DFT results

Task: estimate the r2SCAN meta-GGA result for BSb (100) [F-43m] (remark: may be polar).
Answer: surface energy γ 1.18 J/m2

Q: What does r2SCAN meta-GGA give for AcNbO4 (112) [I4_1/a]?
A: The surface energy γ is 0.97 J/m2.

Q: What does DFT (PBEsol) give for Zr18O4N17 (001) [C2/m]?
A: The surface energy γ is 0.18 J/m2.

Task: estimate the r2SCAN meta-GGA result for Fr2Mo2O7 (010) [P-1].
Answer: surface energy γ 0.18 J/m2

Task: estimate the r2SCAN meta-GGA result for NdTmO2Te (105) [I4mm] (remark: may be polar).
Answer: surface energy γ 0.88 J/m2

Task: estimate the r²SCAN+rVV10 result for Sc6HfZr2N6 (2-1-11) [P-31m].
Answer: surface energy γ 1.92 J/m2

Q: What does r2SCAN meta-GGA give for CaPb3 (111) [Pm-3m]?
A: The surface energy γ is 0.46 J/m2.

Task: estimate the r2SCAN meta-GGA result for BaSnS2 (110) [P2_1/c].
Answer: surface energy γ 0.33 J/m2

Q: What does r2SCAN meta-GGA give for Ba3Pt7Au8 (30-31) [P-62m]?
A: The surface energy γ is 1.13 J/m2.

Q: What does r²SCAN+rVV10 give for Na3Ba4AgTe4F4 (201) [P-42m]?
A: The surface energy γ is 0.66 J/m2.

Task: estimate the r2SCAN meta-GGA result for ZrTaRu2 (100) [P4/mmm].
Answer: surface energy γ 1.99 J/m2

Task: estimate the r²SCAN+rVV10 result for 2H-NbSe2 (0001).
Answer: surface energy γ 0.18 J/m2

Q: What does r2SCAN meta-GGA give for KNb12C8Se8 (0001) [P3m1]?
A: The surface energy γ is 0.18 J/m2.

Q: What does r2SCAN meta-GGA give for Nb11Mo6ReO48 (010) [P1]?
A: The surface energy γ is 0.49 J/m2.

Q: What does r2SCAN meta-GGA give for IrCuBe2 (111) [Fm-3m]?
A: The surface energy γ is 2.05 J/m2.

Q: What does r2SCAN meta-GGA give for the (110) surface of MnN [F-43m]?
A: The surface energy γ is 1.41 J/m2.

Q: What does r²SCAN+U give for FeSbO3 (0001) [R-3]?
A: The surface energy γ is 0.03 J/m2.

Task: estimate the r²SCAN+rVV10 result for CsSc3O5 (0001) [P-6m2] (remark: may be polar).
Answer: surface energy γ 2.18 J/m2

Q: What does r²SCAN+rVV10 give for Cd2Sb4SiBr8 (10-13) [P3m1] (remark: may be polar)?
A: The surface energy γ is 0.28 J/m2.

Q: What does r2SCAN meta-GGA give for TiTa3Si2 (001) [Cmmm]?
A: The surface energy γ is 2.71 J/m2.

Q: What does DFT (PBEsol) give for Sc4ZrN5 (112) [I4/mmm]?
A: The surface energy γ is 1.80 J/m2.

Q: What does r2SCAN meta-GGA give for CaScGaO4 (100) [Pnma]?
A: The surface energy γ is 1.29 J/m2.

Task: estimate the r²SCAN+rVV10 result for Zn5O2(PO4)2 (001) [I-42d].
Answer: surface energy γ 0.93 J/m2

Task: estimate the r²SCAN+rVV10 result for Hg2Cd2Te3Se (122) [Pmm2].
Answer: surface energy γ 0.32 J/m2